First-principles data

orthorhombic Ba₂ZnSe₃ (space group Pnma); hybrid DFT (HSE06); calculated band-gap energy 2.65 eV
monoclinic Pb₂Ti₃O₈ (space group C2/m); hybrid DFT (HSE06); calculated band-gap energy 2.81 eV